DFT results

Compound; Case; Functional; Remark; Bond length Br-Si [Å]; Height above the adsorbate-free surface's top heavy atom [Å]
Ru(0001)-(2×2) with 0.25 ML of O in hcp sites; Br atom (bonded to Si) of intact adsorbed SiBr4, coverage 0.99 per nm²; r2SCAN+rVV10; at best metastable, as a reacted form is lower; 2.24; 4.0